According to PBEsol on r2SCAN geometries, an extra Ru atom in hydrogenated amorphous silicon carbonitride (SiCN:H) with 21% H (mean over cells' lowest sites) (remark: not checked against measurements; the glass is a bond-switching model; the guest binds to a flaw of the glass in some cells; this method may prefer other sites) has a transition level ε(0/-1) measured from the VBM of 1.95 eV. At the r²SCAN level, gallium and niobium co-doped tetragonal-phase ZrO2 (P42/nmc), at 3.12% and 3.12% of cation sites, respectively (zero stress, one Zr30GaNbO64 special quasirandom structure (SQS)) (remark: the same calculation in r2SCAN+rVV10 missed its lab check) shows an energy referenced to the polar Pca21 structure of 11.8 meV per formula unit. According to HSE06, substitutional Cl at the O site in a-InGaZnO with In:Ga:Zn = 2:1:1 (EF = EC, μ = ½E(Cl2) and ½E(O2), site with original d(O–Ga) = 1.84 Å, d(O–Zn) = 1.86 Å, d(O–In) = 2.14 Å) (remark: a learned potential made the glass; not checked against measurements; one site in one model) has a defect formation energy, q = -1 of 2.63 eV. At the PBEsol on r2SCAN geometries level, the point defect Mn_{W} in cubic N1 W1 (Pm-3m) (remark: not checked against measurements) shows a dissolution energy of Mn with elemental bulk Mn and W as reference states of 0.94 eV. At the optB86b-vdW level, monolayer WS2 on a polar monolayer of CuGaP2Se6 (2×2 on 1×1 cells, the polar layer strained to fit, the polar layer's dipole towards WS2, which lies on its side with the Cu) (remark: not checked against measurements) shows a VBO (WS2 − polar layer) of -0.285 eV, a top of the WS2 valence band referred to the vacuum level under the polar layer of -6.135 eV, a ΔEC (WS2 − polar layer) of 0.648 eV and a conduction band edge Ec of WS2 with respect to the vacuum level beneath the polar layer of -4.234 eV. At the RPBE level, Mg_2 cluster adsorbed on W(110) (best structure from the search, no reaction with the substrate) (remark: the same calculation in r2SCAN+rVV10 missed its lab check) shows an energy gain per atom on clustering of isolated adatoms (positive if clustering is favourable) of 0.03 eV, an E_(N−1) + E1 − EN (adsorbed clusters and isolated adatom) of 0.07 eV, an excess energy per atom relative to the bulk metal of -0.46 eV and an average binding energy per atom of the supported cluster, free-atom reference (positive = bound) of 1.80 eV. At the a collision-limit estimate on CCSD(T)//PBE0-D3(BJ) level, the gas-phase reaction Ti(CF3)Cl3 → TiCl3 + CF3 (remark: not checked against measurements) shows an upper-bound log10 k(p→∞) at 200 °C, with k in s⁻¹ of -3.0, an upper-bound log10 k(p→∞) at 300 °C, with k in s⁻¹ of 0.9 and an upper-bound log10 k(p→∞) at 400 °C, with k in s⁻¹ of 3.5. At the PBEsol ΔSCF on r2SCAN+rVV10 geometries level, an O atom (bonded to C; O-C 1.14 Å) of intact adsorbed CoCp(CO)2 on bare CoSi2(111), ending in a Si-Co-Si trilayer (coverage 0.91 per nm²) (remark: its lab check passed, but had no case like this; partly dissociated, with a bond stretched by over 18%) shows a BE(O 1s) relative to the Fermi edge with single-line experimental calibration of 532.98 eV.